With rSCAN, we obtain for In$_4$Al$_2$Sb$_3$As$_3$ in P3m1, no. 156 (remark: doubtful: it includes the strain energy of another functional's geometry) an energy of formation of -0.3 eV/atom. With PET-OMat-S (machine-learned potential), we obtain for Cd$_2$Zn$_2$Se$_3$Te in P3m1, no. 156 an energy of formation of -0.6 eV/atom.